DFT results

[rVV10] Li2CdZnSb2 in R3m: E_form = -0.4 eV atom⁻¹
[EAM (force field)] Ag3 Ni2 Pd5 in Pm: transverse sound velocity vt of the polycrystalline aggregate = 1.961 km/s, Debye characteristic temperature from elastic data = 268.4 K